formula & space group & system & theory & remark & log₁₀ Keq for the pairing reaction X + Y ⇌ XY at 100 °C (dilute limit, concentrations normalized per host atom) & log₁₀ Keq for the pairing reaction X + Y ⇌ XY at 400 °C (dilute limit, concentrations normalized per host atom) \\
\hline
cubic Mo & Im-3m & Mn_Mo-C_i pair, periodic simulation cell of 108 sites & DFT-r2SCAN & not checked against measurements; the functionals find different magnetic states; this functional magnetizes the host in some of these cells, perhaps spuriously; the interaction reaches far, so further shells and periodic images may matter; only an order of magnitude, with no vibrational entropy & 10.3 & 5.9 \\